{"formula": "Pd2BiO4", "sg": "I4_1/a", "xc": "a learned potential, Reuss's bound at 300 K, on a structure that the potential relaxed and DFT didn't", "Reuss bulk modulus at room temperature from a machine-learning interatomic potential [GPa]": 153.5}
{"formula": "BiPt2Pd6Gd", "sg": "Amm2", "xc": "PET-OMat, Reuss's bound at 300 K (on a structure that the potential relaxed and DFT didn't)", "Reuss bulk modulus at room temperature from a machine-learning interatomic potential [GPa]": 128}
{"formula": "WCsSbO6", "sg": "Ima2", "xc": "PET-OMAD, Reuss's bound at 300 K (on a structure that the potential relaxed and DFT didn't)", "Reuss bulk modulus at room temperature from a machine-learning interatomic potential [GPa]": 107}
{"formula": "Au2CaBaGe2", "sg": "P-3m1", "xc": "PET-OMat, Reuss's bound at 300 K (on a structure that the potential relaxed and DFT didn't)", "Reuss bulk modulus at room temperature from a machine-learning interatomic potential [GPa]": 46}
{"formula": "Nd2Si2O7 (neodymium pyrosilicate)", "sg": "C2/m", "xc": "PET-OMat, Reuss's bound at 300 K (on a structure that the potential relaxed and DFT didn't)", "Reuss bulk modulus at room temperature from a machine-learning interatomic potential [GPa]": 118}